First-principles data

## cubic Ni3AuIn8 (#221)
rSCAN results
remark: doubtful: it includes the strain energy of another functional's geometry
energy of mixing ΔE_mix (reference states: AuIn2 and NiIn2, both in space group Fm-3m): 6.682 meV/atom

## tetragonal NiAuIn4 (#123)
GGA-PBEsol results
remark: doubtful: the cell and its end members may not have kept one structure
energy of mixing ΔE_mix (reference states: AuIn2 and NiIn2, both in space group Fm-3m): 4.416 meV/atom